Computed values

Crystal; Symmetry; System; Functional; Remark; Change in strontium 3d binding energy from its perfect-crystal value [eV]
tetragonal SrTiO3; I4/mcm; Al_Ti–H_i pair, charge 0, atom: Sr with 1 H at 2.40 Å and 12 O at 2.57 to 3.00 Å, 2.4 Å from the defect; HSE06 ΔSCF on r2SCAN geometries; such values missed their lab check, which had only other elements; -0.06